Within transition-state theory on HSE06-D3(BJ)//r²SCAN+rVV10, the reaction O-H* + AlMe2(OiPr) → O-AlMe2* + iPrOH (AlMe2(OiPr) = isopropoxodimethylaluminium) at a full inhibitor layer of (dimethylamino)trimethylsilane (bound by SiMe3(NMe2) + H* → SiC3H9* + C2H7N; 2.8 per nm²) on amorphous SiO2 with 4.1 OH/nm² (1.45 nm² cell, gas at 10 Pa) (remark: not checked against measurements; one patch of a glass that a learned potential made; the slab has a lower form; with estimated vibrations) is found to have a log10 of the net rate per site in s⁻¹ at 150 °C, ignoring competing reactions of -6.9, a log10 of the net rate per site in s⁻¹ at 250 °C, ignoring competing reactions of -6.5 and a log10 of the net rate per site in s⁻¹ at 350 °C, ignoring competing reactions of -6.1.